[r²SCAN+rVV10] a free-standing (-111) film of 5 cation layers cut from monoclinic (P21/c) Hf0.5Zr0.5O2, Hf and Zr in alternate planes, with 4 × (O replaced by 2 F) on each face per 44 Å² cell (remark: not checked against measurements): surface stress along the cell's 6.73 Å edge (positive if tensile) = -0.42 N/m, surface stress perpendicular to the cell's 6.73 Å edge (positive if tensile) = -0.69 N/m, magnitude of the shear surface stress along the cell's 6.73 Å edge = 0.36 N/m